First-principles data

At the PBEsol level, the (110) face of sinoite (Si₂N₂O) (14.1-Å-thick slab) shows a mean distance to the closest neighbouring atom of 1.659 Å, a separation of the film's two opposite outermost atomic planes of 12.51 Å and a shortest interatomic distance d_min of 1.606 Å.

According to PBEsol, RuOsB₄ (110) (Pmm2, No. 25) (12.2-Å-thick slab) has a mean distance to the closest neighbouring atom of 1.909 Å, a separation of the film's two opposite outermost atomic planes of 10.51 Å and a shortest interatomic distance d_min of 1.750 Å.

At the PBEsol level, the (001) surface of Ru2Rh (Cmcm) (8.5 Å film) shows a mean distance to the closest neighbouring atom of 2.574 Å, a separation of the film's two opposite outermost atomic planes of 6.375 Å and a shortest interatomic distance d_min of 2.558 Å.

According to PBEsol, AlInGaN₃ (100) (C2/m, No. 12) (7.5-Å-thick slab) has a mean distance to the closest neighbouring atom of 2.008 Å, a separation of the film's two opposite outermost atomic planes of 6.935 Å and a shortest interatomic distance d_min of 1.914 Å.

According to PBEsol, InZnScO₄ (11-20) (R3m, No. 160) (8.5-Å-thick slab) has a mean distance to the closest neighbouring atom of 1.991 Å, a separation of the film's two opposite outermost atomic planes of 6.986 Å and a shortest interatomic distance d_min of 1.883 Å.

According to r2SCAN, the (0001) surface of Cu3Sn (P63/mmc) (6.3 Å film) has a mean distance to the closest neighbouring atom of 2.618 Å, a separation of the film's two opposite outermost atomic planes of 4.680 Å and a shortest interatomic distance d_min of 2.574 Å.

According to PBE, PbZnCu₂S₄ (100) (I-4, No. 82) (8.3-Å-thick slab) has a mean distance to the closest neighbouring atom of 2.316 Å, a separation of the film's two opposite outermost atomic planes of 7.676 Å and a shortest interatomic distance d_min of 2.124 Å.

At the PBEsol level, the (111) surface of L12 Pt3Zn (Pm-3m) (6.7 Å film) shows a mean distance to the closest neighbouring atom of 2.707 Å, a separation of the film's two opposite outermost atomic planes of 4.590 Å and a shortest interatomic distance d_min of 2.696 Å.

At the PBE level, Ni₉PtFe₂ (0001) (P-3m1, No. 164) (12.4-Å-thick slab) shows a mean distance to the closest neighbouring atom of 2.501 Å, a separation of the film's two opposite outermost atomic planes of 10.32 Å and a shortest interatomic distance d_min of 2.473 Å.

According to PBE, B1 GaN (001) (10.7-Å-thick slab) has a mean distance to the closest neighbouring atom of 2.116 Å, a separation of the film's two opposite outermost atomic planes of 8.559 Å and a shortest interatomic distance d_min of 2.093 Å.

According to PBE, AlInS₃ (11-20) (R3c, No. 161) (9.5-Å-thick slab) has a mean distance to the closest neighbouring atom of 2.347 Å, a separation of the film's two opposite outermost atomic planes of 9.613 Å and a shortest interatomic distance d_min of 2.270 Å.

According to PBE, TiHfO₄ (100) (Pmn2₁, No. 31) (5.9-Å-thick slab) has a mean distance to the closest neighbouring atom of 1.844 Å, a separation of the film's two opposite outermost atomic planes of 5.169 Å and a shortest interatomic distance d_min of 1.810 Å.

According to LDA, the (001) face of karrooite (Ti₂MgO₅) (Cmcm, No. 63) (4.9-Å-thick slab) has a mean distance to the closest neighbouring atom of 1.801 Å, a separation of the film's two opposite outermost atomic planes of 4.001 Å and a shortest interatomic distance d_min of 1.675 Å.

According to PBEsol, Ni₂PtFe (110) (Pmmm, No. 47) (4.2-Å-thick slab) has a mean distance to the closest neighbouring atom of 2.437 Å, a separation of the film's two opposite outermost atomic planes of 2.192 Å and a shortest interatomic distance d_min of 2.404 Å.

At the PBEsol level, hexagonal VSi₂ (0001) (4.2-Å-thick slab) shows a mean distance to the closest neighbouring atom of 2.428 Å, a separation of the film's two opposite outermost atomic planes of 2.310 Å and a shortest interatomic distance d_min of 2.428 Å.

At the PBEsol level, Zr₂SiGe (100) (Pmn2₁, No. 31) (11.5-Å-thick slab) shows a mean distance to the closest neighbouring atom of 2.590 Å, a separation of the film's two opposite outermost atomic planes of 9.747 Å and a shortest interatomic distance d_min of 2.463 Å.

According to PBEsol, PtCoFe₂ (001) (Cmcm, No. 63) (8.1-Å-thick slab) has a mean distance to the closest neighbouring atom of 2.438 Å, a separation of the film's two opposite outermost atomic planes of 6.367 Å and a shortest interatomic distance d_min of 2.359 Å.

According to PBE, MoWGe₂Si₂ (010) (Cm, No. 8) (8.2-Å-thick slab) has a mean distance to the closest neighbouring atom of 2.594 Å, a separation of the film's two opposite outermost atomic planes of 6.773 Å and a shortest interatomic distance d_min of 2.520 Å.

According to PBE, a slab model of the (11-20) surface of GaIn₂As₃ (film thickness ~11 Å, {110}-oriented with respect to the parent cubic axes, P in place of the outermost As) has a mean distance to the closest neighbouring atom of 2.533 Å, a thickness d from the bottommost to the topmost atom of 9.003 Å and a shortest interatomic distance between a substituted site and the remainder of the film of 2.360 Å.

At the PBE level, AlInCu₂O₄ (11-20) (P-3m1, No. 164) (4.7-Å-thick slab) shows a mean distance to the closest neighbouring atom of 1.872 Å, a separation of the film's two opposite outermost atomic planes of 3.382 Å and a shortest interatomic distance d_min of 1.788 Å.

According to PBEsol, Ba₂N (11-20) (R-3m, No. 166) (7.9-Å-thick slab) has a mean distance to the closest neighbouring atom of 2.500 Å, a separation of the film's two opposite outermost atomic planes of 6.362 Å and a shortest interatomic distance d_min of 2.485 Å.

According to PBEsol, the (100) surface of BaFe2P2 (I4/mmm) (7.6 Å film) (remark: doubtful) has a mean distance to the closest neighbouring atom of 2.384 Å, a separation of the film's two opposite outermost atomic planes of 5.855 Å and a shortest interatomic distance d_min of 2.133 Å.

At the PBEsol level, the (001) surface of IrCoSi2 (P21) (4.6 Å film) shows a mean distance to the closest neighbouring atom of 2.311 Å, a separation of the film's two opposite outermost atomic planes of 2.846 Å and a shortest interatomic distance d_min of 2.266 Å.

At the PBE level, Ni₅Pt (100) (Cmmm, No. 65) (7.2-Å-thick slab) shows a mean distance to the closest neighbouring atom of 2.455 Å, a separation of the film's two opposite outermost atomic planes of 5.460 Å and a shortest interatomic distance d_min of 2.416 Å.